{"formula": "Al2Sc", "sg": "Fd-3m", "case": "free-standing 1.53 nm thick (111) film, 13 atomic layers, both faces Al-terminated and cut 1.64 Å above the next Sc layer", "xc": "r²SCAN", "separation of atomic planes 1 and 2 from the top after relaxation [Å]": 1.452, "separation of atomic planes 2 and 3 from the top after relaxation [Å]": 0.691, "separation of atomic planes 3 and 4 from the top after relaxation [Å]": 0.612}
{"formula": "hydroxylated alpha-Al2O3 (0001) surface with 15.3 bridging OH groups per square nanometre", "case": "reaction O-H* + Ni(iPr-amd)2 → O-Ni(iPr-amd)* + HiPr-amd (first ligand exchange; iPr-amd = N,N'-diisopropylacetamidinato), A = 1.37 nm² per surface cell", "xc": "RPBE//r2SCAN+rVV10", "remark": "r2SCAN+rVV10 missed its lab check on barriers; a higher saddle may lie on the way; a spin crossing wasn't calculated; crowded by its periodic images", "ΔE‡ (from the adsorbed state) [eV]": 1.62, "saddle-point energy relative to the separated reactants [eV]": 2.71, "reverse barrier from the adsorbed products [eV]": 0.76}
{"formula": "the reaction Ir(EtCp)(chd)* → Ir(chd)* + (EtCp)* on Ir(111) precovered with 7.4 O per nm²", "case": "1.61 nm² cell, chd: 1,3-cyclohexadiene", "xc": "r2SCAN+rVV10//rev-vdW-DF2", "remark": "the same calculation in rev-vdW-DF2 missed its lab check on clean surfaces' barriers; any barrier to entering the layer is left out; only an estimate, as no saddle converged", "apparent activation energy relative to the gas-phase reactant [eV]": -0.88}
{"formula": "tetragonal Al3Ru2", "sg": "I4/mmm", "case": "isolated 1.26 nm thick (101) slab, 21 atomic planes, both surfaces truncated at the Al plane 0.58 Å above the next Al plane", "xc": "PBEsol on rescaled r2SCAN geometries", "electronic density of states at the Fermi energy, N(E_F) [states/(eV atom)]": 0.332}
{"formula": "4H-carborundum", "case": "pair made of a S substitutional on C and F at an interstitial site (S_C–F_i), 4H polytype, charge 0, spin 1/2, on the hexagonal site of C, about Cs symmetry, nucleus: Si with 4 C at 1.88 to 1.92 Å, 5.79 Å from the atom with the most spin", "xc": "DD-PBE0 on HSE06 geometries", "remark": "probably depends on the cell's size; a mean over unlike nuclei or directions; rough, as it's sensitive to the k-mesh; the isotropic part lacks core polarization", "isotropic hyperfine constant a(²⁹Si) [MHz]": -25.5, "anisotropic ²⁹Si hyperfine constant b (A∥ = a + 2b) [MHz]": -0.66}
{"formula": "decomposition of surface-bound RhCl(PF3)2 to surface-bound Rh(PF3)2 and Cl on Rh(211) with 7.9 coadsorbed CH3 per nm²", "case": "in-plane cell area 1.78 nm²", "xc": "rev-vdW-DF2", "remark": "this method missed its lab check on clean surfaces' barriers; the layer rearranges into a higher form than its reference, and a lower one may exist; a pose with a barely broken bond is lower; an adsorbed state may be short-lived; the barrier may be too high, as the path starts above the reactants' lowest state; the saddle has no imaginary mode on a rigid slab; the search may have missed a lower arrangement of the layer", "reaction barrier measured from the adsorbed reactant [eV]": 0.61}
{"formula": "SiO2 (amorphous, low density)", "case": "one NO molecule, at one cell's bottleneck, in a ring of 8 Si and 8 O atoms, centred 2.39 Å from the nearest atom of the undisturbed glass, closest contact N to O 2.58 Å", "xc": "r2SCAN+rVV10", "remark": "not checked against measurements; the glass is a bond-switching model; the search can miss sites where the gas takes an electron or reacts", "permeation barrier (highest point on the lowest-barrier path through the glass, relative to the free gas) [eV]": 0.27, "E_TS − E_min for diffusion (TS: highest point of the easiest path through the glass, min: lowest-energy site) [eV]": 0.58, "zero-point contribution to the permeation barrier [eV]": 0.04}
{"formula": "orthorhombic Pca2_1 HfO2:Mg (3.12% of cation sites) with compensating vacancies on 1.56% and additional uncompensated vacancies on 1.56% of the O sites", "case": "fully relaxed, single Hf31MgO62 SQS", "xc": "HSE", "remark": "not checked against measurements", "Hill-averaged bulk modulus [GPa]": 210, "shear modulus (Voigt–Reuss–Hill average) [GPa]": 109}
{"formula": "amorphous GaZnO_x (Ga/Zn = 5/1)", "case": "Zn atom (bonded to 4 O at 1.95 to 2.02 Å), quenched structure 8, no defects", "xc": "r²SCAN", "remark": "such values missed their lab check; a learned potential made the glass", "⁶⁷Zn NQCC (C_Q) [MHz]": -9.0, "EFG asymmetry parameter η": 0.76}
{"formula": "hydroxylated rutile SnO2(110), with 4.7 terminal OH and 4.7 bridging OH per nm²", "case": "ordered monolayer of the aminosilane C12H29NSi (O-H* + R-SiMe2(NMe2) → O-SiMe2R* + HNMe2, R = octyl), coverage 2.33 molecules nm⁻², 1 per surface cell", "xc": "rev-vdW-DF2", "remark": "not checked against measurements; sensitive to the slab's thickness", "reaction energy per molecule relative to the uncoated surface and gas-phase molecules (negative = favorable) [eV]": -1.14, "reaction energy per unit area relative to the uncoated surface and gas-phase molecules (negative = favorable) [eV/nm²]": -2.7}
{"formula": "strontium-doped ZrO2 in the polar Pca2_1 phase, Sr on 6.25% of cation sites with compensating V_O on 3.12% of O sites", "case": "(001) film, +2% biaxial strain, one Zr30Sr2O62 SQS", "xc": "r2SCAN+rVV10", "average bond length of Zr [Å]": 2.147}
{"formula": "gaseous Me2CO", "case": "name: acetone", "xc": "binary-encounter-Bethe (BEB) theory on G0W0 levels//ωB97X-D3(BJ)", "remark": "not checked against measurements", "electron-impact total ionization cross section (TICS) at 10 eV [Å²]": 0.00398, "electron-impact total ionization cross section (TICS) at 12 eV [Å²]": 0.181, "electron-impact total ionization cross section (TICS) at 15 eV [Å²]": 0.687, "electron-impact total ionization cross section (TICS) at 20 eV [Å²]": 2.61, "electron-impact total ionization cross section (TICS) at 30 eV [Å²]": 5.74, "electron-impact total ionization cross section (TICS) at 50 eV [Å²]": 8.55}